First-principles data

Crystal  Symmetry  Theory  Result
orthorhombic lanthanum selenite (La₂(SeO₃)₃)  No. 62  r2SCAN  average vibrational frequency of the lanthanum atoms 125 cm-1; average vibrational frequency of the selenium atoms 257 cm-1; average vibrational frequency of the oxygen atoms 410 cm-1
MgZnSnO4  Imma  r2SCAN  average vibrational frequency of the magnesium atoms 341 cm-1; average vibrational frequency of the zinc atoms 179 cm-1; average vibrational frequency of the tin atoms 216 cm-1; average vibrational frequency of the oxygen atoms 461 cm-1
orthorhombic Sr₂ScGaSe₅  No. 36  r²SCAN+rVV10  average vibrational frequency of the strontium atoms 109 cm-1; average vibrational frequency of the scandium atoms 197 cm-1; average vibrational frequency of the gallium atoms 174 cm-1; average vibrational frequency of the selenium atoms 137 cm-1
monoclinic CuNi₂(PO₄)₂  No. 14  r²SCAN+U  average vibrational frequency of the copper atoms 201 cm-1; average vibrational frequency of the nickel atoms 214 cm-1; average vibrational frequency of the phosphorus atoms 639 cm-1; average vibrational frequency of the oxygen atoms 531 cm-1
orthorhombic ScIn₂S₄  No. 74  r2SCAN  average vibrational frequency of the scandium atoms 191 cm-1; average vibrational frequency of the indium atoms 107 cm-1; average vibrational frequency of the sulfur atoms 211 cm-1
orthorhombic MnO(SO₄)  No. 62  r²SCAN+U  average vibrational frequency of the manganese atoms 321 cm-1; average vibrational frequency of the sulfur atoms 676 cm-1; average vibrational frequency of the oxygen atoms 511 cm-1
orthorhombic BaCaZnSb₂  No. 36  r²SCAN+rVV10  average vibrational frequency of the barium atoms 78 cm-1; average vibrational frequency of the calcium atoms 171 cm-1; average vibrational frequency of the zinc atoms 117 cm-1; average vibrational frequency of the antimony atoms 105 cm-1
Sr2ZnMnO2S2  P3m1  r2SCAN  average vibrational frequency of the strontium atoms 135 cm-1; average vibrational frequency of the zinc atoms 149 cm-1; average vibrational frequency of the manganese atoms 177 cm-1; average vibrational frequency of the oxygen atoms 386 cm-1; average vibrational frequency of the sulfur atoms 225 cm-1
tetragonal Cu₂GaAlTe₄  No. 121  r²SCAN+rVV10  average vibrational frequency of the copper atoms 131 cm-1; average vibrational frequency of the gallium atoms 160 cm-1; average vibrational frequency of the aluminum atoms 277 cm-1; average vibrational frequency of the tellurium atoms 119 cm-1
rhombohedral Mg₂CoF₆  No. 146  r²SCAN+U  average vibrational frequency of the magnesium atoms 347 cm-1; average vibrational frequency of the cobalt atoms 218 cm-1; average vibrational frequency of the fluorine atoms 305 cm-1
Ga2SeS2  Imm2  r2SCAN  average vibrational frequency of the gallium atoms 178 cm-1; average vibrational frequency of the selenium atoms 147 cm-1; average vibrational frequency of the sulfur atoms 263 cm-1
Pd5AgP  P4/mmm  r2SCAN  average vibrational frequency of the palladium atoms 135 cm-1; average vibrational frequency of the silver atoms 133 cm-1; average vibrational frequency of the phosphorus atoms 269 cm-1
trigonal BaCuTeO₆  No. 149  r2SCAN  average vibrational frequency of the barium atoms 92 cm-1; average vibrational frequency of the copper atoms 287 cm-1; average vibrational frequency of the tellurium atoms 234 cm-1; average vibrational frequency of the oxygen atoms 429 cm-1
trigonal MgSiTeO₆  No. 163  r2SCAN  average vibrational frequency of the magnesium atoms 270 cm-1; average vibrational frequency of the silicon atoms 503 cm-1; average vibrational frequency of the tellurium atoms 270 cm-1; average vibrational frequency of the oxygen atoms 530 cm-1
trigonal Yb₃P₆O₆N₈  No. 147  r2SCAN  average vibrational frequency of the ytterbium atoms 65 cm-1; average vibrational frequency of the phosphorus atoms 601 cm-1; average vibrational frequency of the oxygen atoms 486 cm-1; average vibrational frequency of the nitrogen atoms 675 cm-1
ZrAl3-type Pd3In  I4/mmm  r2SCAN  average vibrational frequency of the palladium atoms 131 cm-1; average vibrational frequency of the indium atoms 126 cm-1
BaMg2F6  P4/mmm  r2SCAN  average vibrational frequency of the barium atoms 119 cm-1; average vibrational frequency of the magnesium atoms 334 cm-1; average vibrational frequency of the fluorine atoms 273 cm-1
monoclinic MgFeCr₄O₈  No. 8  r²SCAN+U  average vibrational frequency of the magnesium atoms 345 cm-1; average vibrational frequency of the iron atoms 192 cm-1; average vibrational frequency of the chromium atoms 323 cm-1; average vibrational frequency of the oxygen atoms 485 cm-1
tetragonal LaIr₂Ge₂  No. 129  r2SCAN  average vibrational frequency of the lanthanum atoms 104 cm-1; average vibrational frequency of the iridium atoms 114 cm-1; average vibrational frequency of the germanium atoms 190 cm-1
SrHfO3  Pnma  r2SCAN  average vibrational frequency of the strontium atoms 131 cm-1; average vibrational frequency of the hafnium atoms 168 cm-1; average vibrational frequency of the oxygen atoms 397 cm-1
rhombohedral KNiAsO₄  No. 148  r²SCAN+U  average vibrational frequency of the potassium atoms 130 cm-1; average vibrational frequency of the nickel atoms 226 cm-1; average vibrational frequency of the arsenic atoms 330 cm-1; average vibrational frequency of the oxygen atoms 459 cm-1
rhombohedral barium hexafluoroiridate(IV) (BaIrF₆)  No. 148  r2SCAN  average vibrational frequency of the barium atoms 92 cm-1; average vibrational frequency of the iridium atoms 190 cm-1; average vibrational frequency of the fluorine atoms 310 cm-1
KZn4SbO7  P63mc  r2SCAN  average vibrational frequency of the potassium atoms 114 cm-1; average vibrational frequency of the zinc atoms 194 cm-1; average vibrational frequency of the antimony atoms 233 cm-1; average vibrational frequency of the oxygen atoms 440 cm-1
tetragonal LiNdTiO₄  No. 129  r2SCAN  average vibrational frequency of the lithium atoms 386 cm-1; average vibrational frequency of the neodymium atoms 141 cm-1; average vibrational frequency of the titanium atoms 354 cm-1; average vibrational frequency of the oxygen atoms 412 cm-1